Simulation summary

PBEsol predicts that U2Ir2Ga (space group P4/mbm) has a magnetic moment per atom of 0.13 Bohr magnetons per atom.
r2SCAN predicts that the (010) surface of Sn3Ge2Si (space group Cm) (8.6 Å film, hydrogen-capped) has an EA of 3.48 eV.
LDA gives Hf2Ta2CN3 (space group P-3m1) an average DOS within approximately ±0.4 eV of the Fermi level of 0.310 states/eV per atom.
r2SCAN gives the (10-11) surface of LaCu2P2 (space group P-3m1) (12.1 Å film) an E_vac − E_F of 4.03 eV.
r2SCAN+rVV10 gives Cr3Au5 (space group Cmmm) (remark: not the ground state) a V/N of 16.8 Å³ per atom.
TM predicts that CdAl4As4Se (space group Cm) has a V/N of 23.5 Å³ per atom.
N12 predicts that Mn substituting for Ti (site 1 of 3) in Ti3NbAl2N2 (space group P3m1) (1 in 12) has an average DOS within approximately ±0.4 eV of the Fermi level of 0.498 states/eV per atom, a spin polarisation of the electronic states near the Fermi level of 2.70 % and a highest spin magnetic moment among all atomic sites of 2.361 μ_B.
HSE12s predicts that BaMgPdAl(11-20) (space group R3m) (4.5 Å film) has a theoretical bandgap of 0.00 eV.
HSE06 gives LiRhSe2(10-10) (space group P-3m1) (9.8 Å film) (remark: doubtful: it includes the strain energy of another functional's geometry) a surface formation energy of 0.82 J m⁻².
HSE06 gives Ag4In4Se5S3 (space group P1) a theoretical bandgap of 1.34 eV.
r2SCAN+SOC gives a germanium dopant on a bismuth site (GeBi) (11-fold site) in a sheet of CuBi (1 in 16) (remark: doubtful) an E_vac − E_F of 3.87 eV.
r2SCAN gives the neutral rhodium self-interstitial (Rh_i) in ZrRhAl5 (space group P4/mmm) (28-atom cell) a maximum host-atom displacement Δr_max of 0.052 Å.
HISS gives a slab model of the (100) surface of KAuBr3 (about 11 Å thick (on the ordered crystal's own axes), with Cl for the outermost Br) a theoretical direct gap E_g,dir of 1.046 eV.
HSE06 gives Pd6NiCu (space group C2/m) an average DOS within approximately ±0.4 eV of the Fermi level of 0.502 states/eV per atom, a spin polarisation of the electronic states near the Fermi level of -49.76 % and a highest spin magnetic moment among all atomic sites of 1.577 μ_B.
HSE06 predicts that Pt4Cu(110) (space group I4/m) (4.3 Å film) (remark: doubtful: it includes the strain energy of another functional's geometry) has a surface formation energy of 2.34 J m⁻².
PBEsol gives Si5CGe4(010) (space group Cm) (7.5 Å film) an average DOS within approximately ±0.2 eV of the Fermi level of 0.173 states/eV per atom.
MACE-MPA-0+D3(BJ) (machine-learned potential) predicts that K2PtI4 (space group P4/mmm) has a V/N of 41.5 Å³ per atom.
G0W0+BSE predicts that a sheet of CaSn2S5 (space group Pmmn) (1 layer) has a binding energy of the lowest zero-momentum exciton of 0.794 eV and a photon energy of the first optically allowed exciton resonance of 2.386 eV.
PBEsol predicts that TaW2MoN4(11-20) (space group P-6m2) (7.1 Å film) has an E_vac − E_F of 4.37 eV.
r2SCAN predicts that Ca4AgCuN2(010) (space group Amm2) (3.5 Å film) has a surface formation energy of 0.89 J m⁻².
HSE06 gives LaNiBi(110) (space group F-43m) (11.7 Å film) a VBM depth below vacuum of 3.51 eV.
revTPSS predicts that neutral arsenic on the nickel site (AsNi) in Mg2Ni3As (space group R-3m) (24-atom cell) has an average DOS within approximately ±0.4 eV of the Fermi level of 0.461 states/eV per atom.
HSE06 gives CaSc4Ni5(110) (space group P4/mmm) (6.7 Å film) a theoretical bandgap of 0.00 eV.
mBEEF gives an arsenic dopant on a phosphorus site (AsP) in Ti4CP2N (space group P-3m1) (1 in 8) (remark: doubtful: it includes the strain energy of another functional's geometry) an energy of substitution of 0.51 eV.
vdW-DF2 predicts that Pb substituting for Ag (next to 5 Ag and 7 Au) in Au7Ag5 (space group C2/m) (1 in 15) (remark: doubtful: it includes the strain energy of another functional's geometry) has an energy of substitution of 0.43 eV.
r2SCAN gives a tellurium dopant on a bromine site (TeBr) in RbBrCl2 (space group P6_3/mmc) (1 in 8) a theoretical widest DOS gap near the Fermi level E_F of 1.260 eV and a theoretical energy separation between the highest filled and lowest empty states of 0.000 eV.
PBEsol gives a boron dopant on an oxygen site (BO) (next to 1 Ru) in Ba3Ru2BiO9 (space group P-3m1) (1 in 18) an average DOS within approximately ±0.4 eV of the Fermi level of 0.574 states/eV per atom.
PBEsol predicts that a neutral H vacancy (site 1 of 2) in Li2H4O2BrI (space group Pmm2) (40-atom cell, from the pure elements) has an energy of formation of 2.35 eV.
r2SCAN+rVV10 gives Ti3Co5Al2(110) (space group P4/mmm) (6.2 Å film) (remark: doubtful) a magnetic moment per atom of 0.25 Bohr magnetons per atom.
r2SCAN gives Ta3W4Cr(110) (space group P4/mmm) (8.9 Å film) (remark: doubtful) an average DOS within approximately ±0.2 eV of the Fermi level of 0.666 states/eV per atom.
r2SCAN gives the (11-20) surface of Si3C (space group P-6m2) (8.5 Å film) an EA of 4.69 eV.
r2SCAN predicts that a neutral vacant oxygen site (VO) (4-fold site) in lithium metasilicate (space group Cmc2_1) (36-atom cell, from the pure elements) has an energy of formation of 6.14 eV.